Relaxed structures from a DFT study of the reaction W(CO)5* → W(CO)4* + CO* (further dissociation; following W(CO)6 → W(CO)5* + CO*; the grafted W is bonded to three Al of the surface) on bare Al(111)

They can include metastable forms and reference structures, such as a clean host or a free molecule. Learned potentials proposed many of the starting structures, and made any amorphous part.

A slab (Al64C6O6W), relaxed in r2SCAN+rVV10 with the first 32 atoms held:
77
Lattice="11.281 0 0 -5.6405 9.7696 0 0 0 25" pbc="T T F"
Al 0 1.628 6
Al 2.82 1.628 6
Al 5.641 1.628 6
Al 8.461 1.628 6
Al -1.41 4.071 6
Al 1.41 4.071 6
Al 4.23 4.071 6
Al 7.051 4.071 6
Al -2.82 6.513 6
Al 0 6.513 6
Al 2.82 6.513 6
Al 5.641 6.513 6
Al -4.23 8.956 6
Al -1.41 8.956 6
Al 1.41 8.956 6
Al 4.23 8.956 6
Al 1.41 0.814 8.303
Al 4.23 0.814 8.303
Al 7.051 0.814 8.303
Al 9.871 0.814 8.303
Al 0 3.257 8.303
Al 2.82 3.257 8.303
Al 5.64 3.257 8.303
Al 8.461 3.257 8.303
Al -1.41 5.699 8.303
Al 1.41 5.699 8.303
Al 4.23 5.699 8.303
Al 7.051 5.699 8.303
Al -2.82 8.141 8.303
Al 0 8.141 8.303
Al 2.82 8.141 8.303
Al 5.641 8.141 8.303
Al 0.025 0.013 10.644
Al 2.794 0.016 10.646
Al 5.64 0.02 10.562
Al 8.461 0.006 10.566
Al -1.391 2.435 10.57
Al 1.406 2.416 10.639
Al 4.223 2.426 10.574
Al 7.036 2.441 10.578
Al -2.82 4.886 10.576
Al -0.005 4.88 10.573
Al 2.816 4.88 10.562
Al 5.643 4.883 10.572
Al -4.229 7.346 10.578
Al -1.416 7.322 10.561
Al 1.409 7.322 10.569
Al 4.235 7.329 10.564
Al 1.402 4.09 12.847
Al -1.384 8.947 12.815
Al 4.209 8.949 12.843
Al 8.468 1.631 12.857
Al -1.406 4.078 12.869
Al 4.223 4.076 12.853
Al 7.056 4.081 12.874
Al -2.819 6.522 12.888
Al 0 6.513 12.875
Al 2.819 6.512 12.874
Al 5.64 6.518 12.87
Al 1.413 8.951 12.862
Al 0.003 1.624 13.032
Al 2.814 1.627 13.031
Al 5.639 1.634 12.964
Al -4.229 8.947 13.056
C 5.842 1.72 14.96
W 1.416 0.781 15.593
C -0.299 1.882 15.775
C 2.516 2.491 15.806
C 5.945 8.849 15.833
C -2.529 9.439 15.848
O 5.936 1.751 16.098
O -1.235 2.475 16.09
O 3.115 3.423 16.114
O 5.339 7.925 16.146
O -1.599 8.828 16.135
C 1.398 0.811 17.58
O 1.388 0.831 18.726

A slab (Al64C6O6W), relaxed in r2SCAN+rVV10 with the first 32 atoms held:
77
Lattice="11.281 0 0 -5.6405 9.7696 0 0 0 25" pbc="T T F"
Al 0 1.628 6
Al 2.82 1.628 6
Al 5.641 1.628 6
Al 8.461 1.628 6
Al -1.41 4.071 6
Al 1.41 4.071 6
Al 4.23 4.071 6
Al 7.051 4.071 6
Al -2.82 6.513 6
Al 0 6.513 6
Al 2.82 6.513 6
Al 5.641 6.513 6
Al -4.23 8.956 6
Al -1.41 8.956 6
Al 1.41 8.956 6
Al 4.23 8.956 6
Al 1.41 0.814 8.303
Al 4.23 0.814 8.303
Al 7.051 0.814 8.303
Al 9.871 0.814 8.303
Al 0 3.257 8.303
Al 2.82 3.257 8.303
Al 5.64 3.257 8.303
Al 8.461 3.257 8.303
Al -1.41 5.699 8.303
Al 1.41 5.699 8.303
Al 4.23 5.699 8.303
Al 7.051 5.699 8.303
Al -2.82 8.141 8.303
Al 0 8.141 8.303
Al 2.82 8.141 8.303
Al 5.641 8.141 8.303
Al 2.809 0.014 10.574
Al 5.638 0.006 10.561
Al 8.458 0.003 10.57
Al -1.411 2.449 10.562
Al 7.051 2.448 10.571
Al 1.437 2.458 10.646
Al 4.209 2.46 10.638
Al -2.819 4.884 10.574
Al 0.015 4.874 10.58
Al 2.818 4.856 10.642
Al 5.624 4.872 10.569
Al -4.225 7.34 10.579
Al -1.414 7.325 10.574
Al 1.406 7.322 10.563
Al 4.235 7.323 10.565
Al -5.623 9.76 10.564
Al -0.02 1.61 12.817
Al 5.662 1.627 12.846
Al 2.819 6.532 12.836
Al -1.404 8.96 12.849
Al 8.46 1.628 12.876
Al -1.404 4.066 12.887
Al 7.056 4.066 12.865
Al -2.816 6.506 12.876
Al 0.001 6.511 12.876
Al 5.637 6.504 12.86
Al 1.407 8.958 12.873
Al 4.223 8.952 12.863
Al 2.824 1.637 13.029
Al 4.225 4.073 13.029
Al -4.226 8.953 12.967
Al 1.401 4.074 13.061
C -4.351 8.809 14.966
W 2.801 3.267 15.591
C 3.648 1.419 15.792
C 0.945 2.449 15.843
C 4.664 4.092 15.774
C 1.998 5.134 15.839
O 4.124 0.416 16.096
O -0.071 1.998 16.131
O 5.678 4.54 16.084
O -4.435 8.764 16.104
O 1.573 6.154 16.151
C 2.834 3.254 17.577
O 2.856 3.245 18.723

A slab (Al64C6O6W), relaxed in r2SCAN+rVV10 with the first 32 atoms held:
77
Lattice="11.281 0 0 -5.6405 9.7696 0 0 0 25" pbc="T T F"
Al 0 1.628 6
Al 2.82 1.628 6
Al 5.64 1.628 6
Al 8.461 1.628 6
Al -1.41 4.071 6
Al 1.41 4.071 6
Al 4.23 4.071 6
Al 7.051 4.071 6
Al -2.82 6.513 6
Al 0 6.513 6
Al 2.82 6.513 6
Al 5.64 6.513 6
Al -4.23 8.956 6
Al -1.41 8.956 6
Al 1.41 8.956 6
Al 4.23 8.956 6
Al 1.41 0.814 8.303
Al 4.23 0.814 8.303
Al 7.051 0.814 8.303
Al 9.871 0.814 8.303
Al 0 3.257 8.303
Al 2.82 3.257 8.303
Al 5.64 3.257 8.303
Al 8.461 3.257 8.303
Al -1.41 5.699 8.303
Al 1.41 5.699 8.303
Al 4.23 5.699 8.303
Al 7.051 5.699 8.303
Al -2.82 8.141 8.303
Al 0 8.141 8.303
Al 2.82 8.141 8.303
Al 5.64 8.141 8.303
Al 2.821 0.012 10.575
Al 8.457 0.019 10.576
Al 1.42 2.437 10.568
Al 4.223 2.441 10.565
Al 7.079 2.46 10.642
Al 9.843 2.459 10.64
Al -0.02 4.876 10.57
Al 2.823 4.885 10.574
Al 5.662 4.875 10.577
Al -1.406 7.319 10.567
Al 1.413 7.325 10.584
Al 4.227 7.322 10.575
Al 7.048 7.317 10.563
Al 0.003 9.767 10.572
Al 5.636 9.768 10.564
Al 8.461 4.853 10.652
Al 0.006 1.615 12.836
Al 5.622 1.612 12.828
Al 1.41 4.07 12.845
Al -2.816 6.53 12.83
Al 4.24 4.07 12.869
Al -0.005 6.51 12.887
Al 2.82 6.511 12.89
Al 5.644 6.503 12.881
Al -4.237 8.942 12.862
Al -1.414 8.949 12.872
Al 4.228 8.947 12.865
Al 1.409 8.954 12.895
Al 2.817 1.623 12.971
Al 8.453 1.627 13.038
Al -1.416 4.074 13.037
Al 7.049 4.072 13.061
C 2.544 1.549 14.967
W 8.471 3.264 15.598
C 9.006 1.299 15.786
C -0.835 3.758 15.773
C 6.512 2.739 15.852
C 7.989 5.235 15.856
O 9.314 0.234 16.095
O 2.361 1.507 16.092
O 5.443 2.437 16.146
O 0.248 4.014 16.071
O -3.536 6.316 16.159
C 8.515 3.243 17.584
O 8.544 3.229 18.73

A slab (Al64C6O6W), relaxed in r2SCAN+rVV10 with the first 32 atoms held:
77
Lattice="11.281 0 0 -5.6405 9.7696 0 0 0 25" pbc="T T F"
Al 0 1.628 6
Al 2.82 1.628 6
Al 5.641 1.628 6
Al 8.461 1.628 6
Al -1.41 4.071 6
Al 1.41 4.071 6
Al 4.23 4.071 6
Al 7.051 4.071 6
Al -2.82 6.513 6
Al 0 6.513 6
Al 2.82 6.513 6
Al 5.641 6.513 6
Al -4.23 8.956 6
Al -1.41 8.956 6
Al 1.41 8.956 6
Al 4.23 8.956 6
Al 1.41 0.814 8.303
Al 4.23 0.814 8.303
Al 7.051 0.814 8.303
Al 9.871 0.814 8.303
Al 0 3.257 8.303
Al 2.82 3.257 8.303
Al 5.64 3.257 8.303
Al 8.461 3.257 8.303
Al -1.41 5.699 8.303
Al 1.41 5.699 8.303
Al 4.23 5.699 8.303
Al 7.051 5.699 8.303
Al -2.82 8.141 8.303
Al 0 8.141 8.303
Al 2.82 8.141 8.303
Al 5.641 8.141 8.303
Al 8.461 0.004 10.583
Al -1.411 2.445 10.573
Al 4.234 2.439 10.563
Al 7.057 2.442 10.574
Al 1.411 2.454 10.568
Al -2.822 4.908 10.576
Al 0.006 4.878 10.564
Al 2.81 4.879 10.574
Al 5.651 4.888 10.562
Al -1.439 7.343 10.643
Al 1.411 7.331 10.571
Al 4.236 7.335 10.567
Al -2.82 9.737 10.639
Al -5.623 9.756 10.569
Al -0.015 9.756 10.575
Al -4.202 7.343 10.652
Al 0.001 1.627 12.846
Al 2.829 1.639 12.838
Al 0.025 6.504 12.825
Al 5.624 6.509 12.832
Al 5.649 1.63 12.862
Al 8.463 1.629 12.889
Al -1.413 4.079 12.869
Al 4.246 4.071 12.862
Al 7.058 4.078 12.879
Al 2.828 6.513 12.872
Al 1.412 8.954 12.892
Al 4.236 8.952 12.885
Al 1.417 4.069 12.97
Al -4.229 8.947 13.033
Al -1.404 8.948 13.041
Al -2.819 6.51 13.06
C 1.625 3.879 14.966
W -2.824 8.143 15.595
C -1.379 6.721 15.848
C -4.254 9.594 15.77
C -1.389 9.587 15.782
C 7.009 6.72 15.855
O 0.614 0.625 16.068
O 5.025 0.612 16.089
O 1.757 3.748 16.092
O -0.577 5.953 16.144
O 6.211 5.953 16.16
C -2.828 8.191 17.582
O -2.831 8.224 18.727

A slab (Al64C6O6W), relaxed in r2SCAN+rVV10 with the first 32 atoms held:
77
Lattice="11.281 0 0 -5.6405 9.7696 0 0 0 25" pbc="T T F"
Al 0 1.628 6
Al 2.82 1.628 6
Al 5.641 1.628 6
Al 8.461 1.628 6
Al -1.41 4.071 6
Al 1.41 4.071 6
Al 4.23 4.071 6
Al 7.051 4.071 6
Al -2.82 6.513 6
Al 0 6.513 6
Al 2.82 6.513 6
Al 5.641 6.513 6
Al -4.23 8.956 6
Al -1.41 8.956 6
Al 1.41 8.956 6
Al 4.23 8.956 6
Al 1.41 0.814 8.303
Al 4.23 0.814 8.303
Al 7.051 0.814 8.303
Al 9.871 0.814 8.303
Al 0 3.257 8.303
Al 2.82 3.257 8.303
Al 5.64 3.257 8.303
Al 8.461 3.257 8.303
Al -1.41 5.699 8.303
Al 1.41 5.699 8.303
Al 4.23 5.699 8.303
Al 7.051 5.699 8.303
Al -2.82 8.141 8.303
Al 0 8.141 8.303
Al 2.82 8.141 8.303
Al 5.641 8.141 8.303
Al -0.001 0.002 10.534
Al 0.032 4.884 10.544
Al 8.455 4.877 10.539
Al 8.445 0.003 10.574
Al -1.409 2.441 10.558
Al 7.051 2.436 10.582
Al 1.431 2.468 10.553
Al 4.245 2.451 10.58
Al 2.84 4.891 10.588
Al 5.655 4.904 10.602
Al 4.256 7.325 10.593
Al 7.042 7.321 10.61
Al -1.41 7.352 10.616
Al 1.425 7.352 10.571
Al -2.801 9.765 10.62
Al 0.004 9.766 10.595
Al -0.006 1.664 12.814
Al 2.836 1.683 12.838
Al -1.382 4.043 12.812
Al -2.756 6.405 12.839
Al 0.058 6.501 12.812
Al 4.193 8.982 12.818
Al -4.288 9.063 12.841
Al 5.61 1.608 12.91
Al 8.452 1.622 12.877
Al 7.054 4.014 12.853
Al 4.282 4.109 12.915
Al 2.885 6.529 12.891
Al 1.441 4.086 12.963
Al 1.371 8.958 12.99
Al 5.736 6.558 13.094
Al -1.485 8.926 13.1
C 1.383 4.008 14.981
W -3.479 7.756 15.024
C 1.579 8.989 14.995
C -2.38 6.122 15.489
C -4.536 9.418 15.485
O 0.538 0.553 15.928
O -1.77 5.247 15.933
O 1.348 3.963 16.118
O 1.72 8.992 16.126
C -2.127 8.652 16.168
C 6.488 6.903 16.262
O -1.353 9.176 16.844
O 5.736 6.413 16.982

A slab (Al64C6O6W), relaxed in r2SCAN+rVV10 with the first 32 atoms held:
77
Lattice="11.281 0 0 -5.6405 9.7696 0 0 0 25" pbc="T T F"
Al 0 1.628 6
Al 2.82 1.628 6
Al 5.641 1.628 6
Al 8.461 1.628 6
Al -1.41 4.071 6
Al 1.41 4.071 6
Al 4.23 4.071 6
Al 7.051 4.071 6
Al -2.82 6.513 6
Al 0 6.513 6
Al 2.82 6.513 6
Al 5.641 6.513 6
Al -4.23 8.956 6
Al -1.41 8.956 6
Al 1.41 8.956 6
Al 4.23 8.956 6
Al 1.41 0.814 8.303
Al 4.23 0.814 8.303
Al 7.051 0.814 8.303
Al 9.871 0.814 8.303
Al 0 3.257 8.303
Al 2.82 3.257 8.303
Al 5.64 3.257 8.303
Al 8.461 3.257 8.303
Al -1.41 5.699 8.303
Al 1.41 5.699 8.303
Al 4.23 5.699 8.303
Al 7.051 5.699 8.303
Al -2.82 8.141 8.303
Al 0 8.141 8.303
Al 2.82 8.141 8.303
Al 5.641 8.141 8.303
Al 5.65 0.002 10.547
Al 4.215 2.45 10.544
Al 8.453 4.882 10.544
Al 8.463 0.004 10.576
Al 7.052 2.441 10.56
Al 9.867 2.431 10.573
Al 1.389 2.456 10.571
Al -0.001 4.894 10.585
Al 2.782 4.895 10.576
Al 5.623 4.912 10.554
Al -1.408 7.325 10.599
Al 1.389 7.334 10.6
Al 4.232 7.331 10.579
Al 7.028 7.344 10.634
Al -2.842 9.755 10.615
Al 5.643 9.76 10.594
Al 2.798 1.677 12.819
Al 5.655 1.67 12.828
Al -1.414 4.011 12.814
Al 7.016 4.042 12.826
Al 4.189 4.078 12.838
Al -2.892 6.414 12.841
Al 1.464 9 12.849
Al -1.349 9.079 12.838
Al 0.02 1.59 12.897
Al 8.473 1.626 12.892
Al 2.761 6.538 12.892
Al 5.579 6.495 12.948
Al 4.263 8.954 12.898
Al 1.361 4.107 12.986
Al -0.084 6.576 13.054
Al -4.153 8.918 13.109
C 5.3 6.351 14.942
C 1.366 3.981 14.999
W -2.082 7.745 15.024
C -2.796 5.915 15.507
C -1.345 9.574 15.477
O 4.688 0.792 15.931
O 8.119 4.916 15.955
O 1.372 3.899 16.136
O 5.117 6.242 16.062
C -0.585 7.16 16.2
C -3.527 8.369 16.238
O 0.282 6.832 16.882
O -4.352 8.735 16.953

A slab (Al64C6O6W), relaxed in r2SCAN+rVV10 with the first 32 atoms held:
77
Lattice="11.281 0 0 -5.6405 9.7696 0 0 0 25" pbc="T T F"
Al 0 1.628 6
Al 2.82 1.628 6
Al 5.641 1.628 6
Al 8.461 1.628 6
Al -1.41 4.071 6
Al 1.41 4.071 6
Al 4.23 4.071 6
Al 7.051 4.071 6
Al -2.82 6.513 6
Al 0 6.513 6
Al 2.82 6.513 6
Al 5.641 6.513 6
Al -4.23 8.956 6
Al -1.41 8.956 6
Al 1.41 8.956 6
Al 4.23 8.956 6
Al 1.41 0.814 8.303
Al 4.23 0.814 8.303
Al 7.051 0.814 8.303
Al 9.871 0.814 8.303
Al 0 3.257 8.303
Al 2.82 3.257 8.303
Al 5.64 3.257 8.303
Al 8.461 3.257 8.303
Al -1.41 5.699 8.303
Al 1.41 5.699 8.303
Al 4.23 5.699 8.303
Al 7.051 5.699 8.303
Al -2.82 8.141 8.303
Al 0 8.141 8.303
Al 2.82 8.141 8.303
Al 5.641 8.141 8.303
Al -0.006 0.017 10.546
Al 5.648 0.003 10.542
Al 1.414 7.305 10.545
Al 4.235 7.303 10.543
Al 2.817 0.004 10.611
Al 8.466 0.006 10.559
Al -1.397 2.437 10.596
Al 1.405 2.429 10.605
Al 4.222 2.43 10.593
Al 7.062 2.45 10.573
Al 2.816 4.848 10.587
Al -2.821 4.888 10.59
Al 0.011 4.859 10.577
Al 5.65 4.868 10.576
Al -4.212 7.306 10.63
Al -1.431 7.31 10.624
Al 5.687 1.661 12.832
Al 0.043 6.485 12.832
Al 5.596 6.47 12.838
Al -4.365 8.95 12.849
Al 4.188 8.944 12.817
Al 1.449 8.95 12.827
Al 8.442 1.652 12.878
Al 4.234 4.022 12.904
Al -1.429 4.13 12.894
Al 7.059 4.118 12.911
Al 2.831 6.488 12.851
Al -1.283 8.947 12.851
Al -0.064 1.664 12.954
Al 1.444 4.032 12.987
Al 2.825 1.522 13.053
Al -2.822 6.593 13.128
C -0.367 1.812 14.939
C 1.5 4.302 14.982
W -2.821 8.879 15.032
C -4.765 8.599 15.52
C -0.862 9.103 15.486
O 0.198 9.218 15.93
O 5.47 8.422 15.975
O -0.526 1.895 16.068
O 1.499 4.453 16.112
C -2.612 7.258 16.157
C 2.66 0.653 16.289
O -2.486 6.324 16.819
O 2.572 1.541 17.016

A slab (Al64C6O6W), relaxed in r2SCAN+rVV10 with the first 32 atoms held:
77
Lattice="11.281 0 0 -5.6405 9.7696 0 0 0 25" pbc="T T F"
Al 0 1.628 6
Al 2.82 1.628 6
Al 5.64 1.628 6
Al 8.461 1.628 6
Al -1.41 4.071 6
Al 1.41 4.071 6
Al 4.23 4.071 6
Al 7.051 4.071 6
Al -2.82 6.513 6
Al 0 6.513 6
Al 2.82 6.513 6
Al 5.64 6.513 6
Al -4.23 8.956 6
Al -1.41 8.956 6
Al 1.41 8.956 6
Al 4.23 8.956 6
Al 1.41 0.814 8.303
Al 4.23 0.814 8.303
Al 7.051 0.814 8.303
Al 9.871 0.814 8.303
Al 0 3.257 8.303
Al 2.82 3.257 8.303
Al 5.64 3.257 8.303
Al 8.461 3.257 8.303
Al -1.41 5.699 8.303
Al 1.41 5.699 8.303
Al 4.23 5.699 8.303
Al 7.051 5.699 8.303
Al -2.82 8.141 8.303
Al 0 8.141 8.303
Al 2.82 8.141 8.303
Al 5.64 8.141 8.303
Al 1.387 2.469 10.548
Al 2.786 4.886 10.549
Al 5.646 4.879 10.538
Al -2.803 9.763 10.544
Al 8.465 0.002 10.598
Al 4.232 2.438 10.558
Al 7.053 2.432 10.576
Al 9.85 2.447 10.581
Al -2.828 4.904 10.593
Al -0.019 4.887 10.589
Al -4.219 7.324 10.615
Al -1.434 7.346 10.604
Al 1.395 7.34 10.571
Al 4.226 7.353 10.62
Al -0.011 9.765 10.59
Al 5.616 9.762 10.621
Al -0.018 1.687 12.827
Al 2.832 1.666 12.811
Al 4.207 4.046 12.812
Al 7.058 4.022 12.833
Al 5.575 6.414 12.841
Al 2.767 6.499 12.828
Al -4.171 9.068 12.847
Al 5.67 1.631 12.878
Al 8.492 1.605 12.92
Al -1.454 4.106 12.912
Al -0.049 6.523 12.89
Al 1.461 8.951 12.904
Al 1.384 4.083 12.972
Al -1.349 8.992 12.952
Al -2.912 6.563 13.075
Al 4.29 8.924 13.121
C -1.037 9.068 14.941
C 1.465 4.087 14.991
W 6.254 7.781 15.033
C 5.372 6.016 15.479
C -4.224 9.576 15.511
O 4.876 5.068 15.915
O 1.824 0.789 15.96
O 1.512 4.097 16.128
O -0.87 9.105 16.069
C 4.77 8.48 16.151
C -3.645 7.097 16.304
O 3.915 8.878 16.812
O -2.855 6.704 17.041
